Ca26MgO27 [Fm-3m], temperature: 300, doping: 20 by scattering in proportion to the density of states in r2SCAN → Seebeck coefficient with 10²⁰ electrons per cm³ at 300 K, with scattering in proportion to the density of states -115 μV/K, Seebeck coefficient with 10²⁰ holes per cm³ at 300 K, with scattering in proportion to the density of states 208 μV/K